{"formula": "rhombohedral BaCa2Ta2O8", "sg": "R3m, #160", "xc": "PBEsol", "formation enthalpy [eV atom⁻¹]": -2.9}
{"formula": "tetragonal ScGa2AlN4", "sg": "P-4m2, #115", "xc": "LDA", "remark": "doubtful: it includes the strain energy of another functional's geometry", "formation enthalpy [eV atom⁻¹]": -1.4}
{"formula": "tetragonal Lu2ScInO", "sg": "P4/mmm, #123", "xc": "PBEsol", "formation enthalpy [eV atom⁻¹]": -1.5}
{"formula": "monoclinic Y2GaCu3O6", "sg": "C2/m, #12", "xc": "PBEsol", "remark": "doubtful: it relaxed to a cell whose proportions differ from the given one's by over 8%", "formation enthalpy [eV atom⁻¹]": -2.0}